Computed values

Q: What does r²SCAN give for Sn migration by the vacancy mechanism in NbSi2 (P6222) (on Si's site, paired with a vacancy of Si) (remark: this method missed its lab check)?
A: The diffusion activation energy at constant vacancy concentration is 0.60 eV.

Q: What does PBEsol on r²SCAN geometries give for Au migration by the vacancy mechanism in WC (P-6m2) (on W's site, paired with a vacancy of W) (remark: the same calculation in r2SCAN missed its lab check)?
A: The diffusion activation energy at constant vacancy concentration is 3.04 eV.